When the N$_\text{i}$ defect in Al$_8$LaSr$_3$ [Pmma] is calculated with BEEF-vdW (remark: in a cell of 24 atoms), the binding energy of a single interstitial N atom is 1.41 eV and the lattice volume expansion due to a single nitrogen interstitial is 10.9 Å3.
We ran r2SCAN on the N$_\text{i}$ defect in Al$_{16}$CuPd$_6$Sc$_6$ [Fm$\bar{3}$m] and found that its binding energy of a single interstitial N atom is 4.59 eV, its lattice volume expansion due to a single nitrogen interstitial is -4.3 Å3 and its net spin moment change of the simulation cell after inserting one nitrogen atom is -5.79 Bohr magnetons.
We ran r2SCAN on the N$_\text{i}$ defect in Sn$_2$RuSc$_3$LaSr [P4/mmm] and found that its binding energy of a single interstitial N atom is 4.45 eV, its lattice volume expansion due to a single nitrogen interstitial is -6.1 Å3 and its net spin moment change of the simulation cell after inserting one nitrogen atom is 0.00 Bohr magnetons.
We ran r2SCAN on the N$_\text{i}$ defect in Al$_{16}$Pd$_7$Sc$_6$ [Fm$\bar{3}$m] and found that its binding energy of a single interstitial N atom is 4.58 eV, its lattice volume expansion due to a single nitrogen interstitial is -4.1 Å3 and its net spin moment change of the simulation cell after inserting one nitrogen atom is -6.64 Bohr magnetons.
When the N$_\text{i}$ defect in Y$_{10}$Ge$_5$Sb [Amm2] is calculated with r2SCAN, the binding energy of a single interstitial N atom is 3.62 eV and the lattice volume expansion due to a single nitrogen interstitial is -4.5 Å3.
We ran r2SCAN on the N$_\text{i}$ defect in Sn$_2$RuZr$_6$ [P$\bar{6}$2m] and found that its binding energy of a single interstitial N atom is 2.30 eV, its lattice volume expansion due to a single nitrogen interstitial is 8.0 Å3 and its net spin moment change of the simulation cell after inserting one nitrogen atom is 0.00 Bohr magnetons.